Simulation summary

Crystal  Symmetry  Case  Functional  Remark  Result
Mn on Pt's site in free-standing monolayer 1T-PtSe2  -  -  DFT-HSE06  a hybrid suits the metal reservoir poorly; not checked against measurements  formation energy when neutral (from α-Mn and fcc Pt) -0.16 eV
2H-tungsten diselenide  -  V_Se–O_Se complex, 2H polytype, at the measured lattice, charge -1, Cs but nearly C3v symmetry, local vibrational mode: the 3rd highest of 3  DFT-HSE06  -  ω_harm 485 cm^-1
wet-chemical oxidation of the Ge-H bond in a GeH(SiH₃)₂-H cluster representing SiGe by aqueous HO₂⁻  -  one-step oxidation, [etchant] = 1 M, 3 extra explicit H2O  ωB97M-V/SMD//B3LYP-D4  this method missed its lab check; probably too high, as this functional overestimates saddles with a long O-O bond; ωB97M-V's barriers for Ge and SiGe are far above those from measured etch rates  effective activation Gibbs energy at 25 °C (maximum rise above the lowest preceding minimum, reactants included) 131.4 kJ mol⁻¹; log10 of the Eyring rate constant per bond (s⁻¹) at 25 °C and 1 M etchant -10.2; log10 of the bimolecular Eyring rate constant per bond (L mol⁻¹ s⁻¹, 25 °C, dilute limit) -10.2
amorphous In-Ga-Zn-O (In:Ga:Zn = 1:1:2)  -  O atom (neighbours Zn at 1.96 Å (which has 3 O), Ga at 2.03 Å (3 O), In at 2.13 Å (5 O), Zn at 2.19 Å (4 O); 2.96 Å from the defect) at an O vacancy (charge 0; the missing O was bonded to 2 In, 1 Ga and 1 Zn; nearest metals Ga at 1.6 Å, In at 1.9 Å, Zn at 2.3 Å, In at 2.7 Å and Ga at 3.0 Å)  LAK on r2SCAN geometries  such values missed their lab check; a learned potential made the glass; includes a lasting rearrangement of the glass; the sign means little, as η is near 1  C_Q (e²qQ/h) of ¹⁷O 3.27 MHz; electric field gradient asymmetry parameter 0.90
an N vacancy with added H and F near the interface of Si3N4 on the polar faces of GaN  -  1.4 Å into the GaN from interface 1, the Ga face, (0001), of GaN against Si3N4  HISS  one site in one model; not checked against measurements  E_b relative to isolated H and F atoms (positive if bound), charge state q = +3 before and after binding 9.79 eV; E_b relative to isolated H and F atoms (positive if bound), charge state q = +2 before and after binding 7.96 eV; E_b relative to isolated H and F atoms (positive if bound), charge state q = +1 before and after binding 6.55 eV; binding energy (positive if bound) relative to a free H atom and a free F atom (Fermi level at the VBM of GaN) 9.79 eV; binding energy (positive if bound) relative to a free H atom and a free F atom (Fermi level at mid-gap of GaN) 7.46 eV
lone Sb ad-atom directly on TiC(100), with no layer in between  -  unreacted adsorbed state  r2SCAN+rVV10  this method missed its lab check  binding energy relative to the free atom (positive = bound) 2.71 eV
Si(110), with one H on each top Si atom  -  ordered monolayer of the alkene C10H20 (Si-H* + R-CH=CH2 → Si-CH2CH2R*, R = octyl)  r2SCAN+rVV10 on rev-vdW-DF2 geometries  not checked against measurements; a small difference, which magnifies errors  energy change per molecule added on taking the packing density from 3.19 to 4.79 per nm² (negative if energy is released) -2.0 eV
HfO₂-on-SiO₂ dielectric stack on the (001) surface of silicon  -  O atom (bonded to 3 Hf at 1.99 to 2.19 Å; 2.8 Å from the defect's centre; 2.9 Å into the amorphous HfO2 from the SiO2/HfO2 interface nearest the channel's upper face) at an O vacancy (charge 0; 4.5 Å into the amorphous HfO2 from the SiO2/HfO2 interface nearest the channel's upper face) in a stack  r2SCAN ΔSCF on HSE06 geometries  atoms' shifts narrowly missed their lab check; one small model of the interface; without the defect, a final state kept from drawing electrons into an empty level; a final state kept from drawing electrons into an empty level  O 1s core-level shift relative to the same atom in the defect-free structure -0.06 eV
the product complex of the gas-phase silylation Al(CH3)2Cl + Si2Cl6 → Al(SiCl3)(CH3)Cl + SiCl3CH3  -  singlet  ωB97X-D3(BJ)  -  d(Si–C) for the bond formed by the reaction 1.83 Å; Si-C Mayer bond order (bond formed by the reaction) 1.22
amorphous In-Ga oxide (In:Ga = 1:1)  -  In atom (bonded to 5 O; 3.56 Å from the defect) at an O vacancy (charge +2; the missing O was bonded to 1 In and 2 Ga; nearest metals Ga at 2.1 Å, In at 2.3 Å, Ga at 2.4 Å, Ga at 3.0 Å and In at 3.5 Å)  DFT-r2SCAN  such values missed their lab check, which had only other elements; a learned potential made the glass  ¹¹⁵In quadrupolar coupling constant C_Q -241 MHz; electric field gradient asymmetry parameter 0.62
amorphous In-Ga oxide (In:Ga = 2:1)  -  In atom (with a share of the trapped electrons; neighbours O at 2.15, 2.21, 2.34 and 2.45 Å; nearest metal Ga at 3.07 Å; 3.48 Å from the defect) at an O vacancy holding one H (charge -1; as H on metal; the missing O was bonded to 2 In and 1 Ga; nearest metals Ga at 1.8 Å, In at 2.0 Å, In at 2.4 Å, In at 3.4 Å and In at 3.5 Å)  DFT-r2SCAN  such values missed their lab check, which had only other elements; a learned potential made the glass; it may ionize in a larger cell; metals trap two of the electrons, and in HSE06 such forms are almost never as stable as charge +1; includes a lasting rearrangement of the glass  ¹¹⁵In quadrupolar coupling constant C_Q 251 MHz; electric field gradient asymmetry parameter 0.54
SiBrI_ad → SiBr_ad + I_ad on the (010) facet of ScSi terminated by both Sc and Si (axis lengths c < a < b)  -  -  rev-vdW-DF2  not checked against measurements; an adsorbate has partly split  surface reaction energy ΔE, each adsorbate in its own cell -1.62 eV
individual Al adatom at the Zn(0001) B-step with triangular microfacets  -  -  transition-state theory on PBEsol with r2SCAN+rVV10's prefactor  the same calculation in r2SCAN+rVV10 missed its lab check on barriers; the adatom is metastable, as it's lower once it enters or rearranges the surface  single-path hop rate of a step-attached adatom along the step foot at 25 °C 1.8e+09 s⁻¹; single-path hop rate of a step-attached adatom along the step foot at 100 °C 8.3e+09 s⁻¹; single-path hop rate of a step-attached adatom along the step foot at 250 °C 4.9e+10 s⁻¹; single-path hop rate of a step-attached adatom along the step foot at 400 °C 1.3e+11 s⁻¹
amorphous Al2O3 with 7.2 OH per nm²  -  C atom (in a molecule with no bond to the surface; bonded to 2 H, C and Ru; one of 2 alike) of intact adsorbed (2,4-dimethylpentadienyl)(ethylcyclopentadienyl)ruthenium, coverage 0.90 per nm²  PBEsol ΔSCF on r2SCAN+rVV10 geometries  not checked against measurements; one small patch, and a learned potential made the glass; the surface is metastable, as it has a lower form  core-level C 1s binding-energy shift (relative to C bonded to 2 H, C and Ru in gaseous Ru(EtCp)(dmpd)) -0.32 eV
rutile SnO2  P42/mnm  Tc on Sn's site, net spin 2 μB at charge +1 and 3 μB at charge 0  HISS  such values missed their lab check  emission FWHM at 0 K for electron capture in charge state +1 0.60 eV; emission FWHM at 0 K for hole capture in charge state 0 0.53 eV
B diffusion along the Σ5 (001) twist GB in fcc Rh  -  -  RPBE  the same calculation in r2SCAN missed its lab check; may depend on the cell's width  segregation energy from the energetically most favorable site in bulk rhodium (negative if exothermic) -0.84 eV
bare (110) surface of NiAl  -  ordered monolayer of the carboxylic acid C12H24O2 (R-COOH → RCOO* + ½ H2, R = undecyl), surface density 3.46 molecules per nm², 2 in each cell  rev-vdW-DF2  this kind of calculation missed its lab check; such tilts were far too large  mean chain tilt from the substrate normal 53 degrees
bulk BP (F-43m) in which O substitutes for 3.12% of the P (N_O = 1.3×10²¹ cm⁻³)  -  neutral dopants in a periodic supercell, lattice constants fixed at the undoped r2SCAN values, 3m site symmetry, without SOC  LAK on r2SCAN geometries  not checked against measurements; other states lie between the host-like edges  calculated doping-induced band gap change between the host-like band edges 0.176 eV
near-interfacial V_O in an amorphous La₂O₃/SiO₂ bilayer, both layers amorphous  -  at a depth of 4.1 Å in amorphous La₂O₃ from interface 1, 4-fold coordinated by La  DFT-HSE06  one site in one model; a nearby site is lower; a lower state of another sort isn't counted; a lower structure may be missing; this method missed its lab check; includes rebonding  ε_vert(+2→+1) − E_VBM(a-La₂O₃) 4.70 eV; lattice relaxation energy following the vertical +2 → +1 transition 1.43 eV; ε_vert(+1→+2) − E_VBM(a-La₂O₃) 2.58 eV; lattice relaxation energy following the vertical +1 → +2 transition 0.70 eV; ΔQ (+2/+1) 16.6 amu^½ Å
ordered Ga₀.₈₇₅Al₀.₁₂₅As  F-43m, #216  point defect Ge_Al, ordered alloy, at the chemical-potential limit that minimizes the defect formation energy, μ_Ge = -0.05 eV and μ_Al = -1.18 eV referenced to the elements  r2SCAN with HSE06 band edges  not checked against measurements  formation energy at the VBM for charge state +1 -0.42 eV; formation energy at the VBM for charge state -1 2.91 eV; defect formation enthalpy with the Fermi energy at midgap 0.33 eV
bare Mo(110)  -  O atom (bonded to C and Si) of intact adsorbed (3-aminopropyl)triethoxysilane, coverage 0.65 per nm²  r2SCAN+rVV10  -  interatomic distance between bonded O and C atoms 1.42 Å; interatomic distance between bonded O and Si atoms 1.66 Å; height along the surface normal, measured from the adsorbate-free slab's topmost heavy atom 4.4 Å
gaseous SiH2(OMe)  -  name: dihydrido(methoxo)silicon  G0W0@ωB97X-D3(BJ)//ωB97X-D3(BJ)  not checked against measurements  binding energy of occupied level 13 counted down from the HOMO, degenerate levels counted once 31.5 eV
alpha-quartz germanium dioxide  -  V_Ge–F_O complex, charge 0, spin 1/2, about C1 symmetry, nucleus: Ge with 4 O at 1.74 to 1.77 Å, 1.77 Å from the atom with the most spin  DD-PBE0 on HSE06 geometries  the isotropic part lacks core polarization  a_iso(⁷³Ge) 26.5 MHz; ⁷³Ge anisotropic hf coupling A_aniso (A∥ = A_iso + 2A_aniso) -0.65 MHz
hydroxylated wurtzite ZnO(10-10) slab with surface densities of 3.0 terminal OH, 3.0 bridging OH and 3.0 H₂O per nm²  -  C atom (in C9H24HfN3; bonded to 3 H and N; 1.7 Å above the adsorbate-free surface's top heavy atom; one of 2 alike) of the adsorbed product of the step O-H* + Hf(NEtMe)4 → O-Hf(NEtMe)3* + HNEtMe, surface coverage 0.75 nm⁻²  r2SCAN ΔSCF on r2SCAN+rVV10 geometries  its lab check passed, but had no case like this; the product may have lower forms  BE(C 1s) relative to E_vac of the surface prior to adsorption (single-line experimental calibration) 289.55 eV
ordered Hf₀.₅Zr₀.₅O₂  Pc, #7  Y_Zr–Al_Hf complex, polar orthorhombic phase, Hf and Zr in alternate (001) planes, charge -1, spin 1/2, about C1 symmetry, nucleus: O with 1 Al at 1.93 Å, 1 Hf at 2.37 Å and 1 Y at 2.45 Å, with the most spin  r2SCAN on HSE06 geometries  this charge is never the stable one  electric quadrupole interaction constant eQV_zz/h of O-17 -11.9 MHz; spin density integrated over the atom's Voronoi cell 0.736 electrons
zincblende gallium arsenide  F-43m, #216  Liᵢ–Ga_As complex, charge-state-specific ground-state geometry  DFT-HSE06  -  lowest eigenvalue of the elastic dipole tensor in charge state -1, with the Fermi level at the VBM (positive for lattice expansion) 4.6 eV; middle eigenvalue of the elastic dipole tensor, charge state -1, E_F at the valence band maximum (positive for lattice expansion) 4.6 eV; largest principal value of the elastic dipole tensor in charge state -1 with the Fermi level at the VBM (positive for lattice expansion) 6.4 eV
gas-phase abstraction ScCp2Cl + SiCl3 → ScCp2 + SiCl4  -  -  r2SCAN-D4//ωB97X-D3(BJ)  the same calculation in ωB97M-V missed its lab check on transition metals' reaction enthalpies  heat of reaction ΔH at 298 K 45.0 kJ mol⁻¹
the reaction Al(C2H5)(EtCp)* → Al(EtCp)* + C2H5* on Al-terminated Ni2Al3(10-11)  -  -  harmonic transition-state theory on optB88-vdW//rev-vdW-DF2  the same calculation in rev-vdW-DF2 missed its lab check on barriers; the barrier may be too low, as DFT didn't follow the whole path; the barrier may be far too high, as the path may not begin at the reactant's lowest pose  log10(k_rev/s⁻¹) at 300 °C, per site at unit coverages 5.8
reaction AlCpI* → AlI* + (Cp)* on Al/Cu-terminated η2-CuAl(001) (axes b < c < a)  -  -  r2SCAN+rVV10//rev-vdW-DF2  the same calculation in rev-vdW-DF2 missed its lab check; an adsorbate has partly split; the saddle has no imaginary mode on a rigid slab  energy barrier for the surface reaction from the adsorbed initial state 0.48 eV
rhombohedral lanthanum aluminate  R-3c, #167  Hᵢ–N_O complex, charge 0, atom: N with 1 H at 1.01 Å, 2 Al at 1.96 Å and 4 La at 2.49 to 3.00 Å, part of the defect  HSE06 ΔSCF on r2SCAN geometries  such values missed their lab check  ΔE_B(N 1s) relative to N_O (q = -1) 1.85 eV
gaseous Pd(NH2)(acac)  -  name: (acetylacetonato)(amido)palladium  binary-encounter-Bethe (BEB) theory on G0W0 levels//ωB97X-D3(BJ)  not checked against measurements  Maxwellian EII rate coefficient at kT_e = 2 eV 8.9e-16 m³/s; Maxwellian EII rate coefficient at kT_e = 3 eV 6.2e-15 m³/s; Maxwellian EII rate coefficient at kT_e = 5 eV 3.6e-14 m³/s; Maxwellian EII rate coefficient at kT_e = 10 eV 1.8e-13 m³/s
gaseous S(OH)  -  name: hydroxosulfur  binary-encounter-Bethe (BEB) theory on G0W0 levels//ωB97X-D3(BJ)  this method missed its lab check  maximum total electron ionization cross section σ_max 5.64 Å²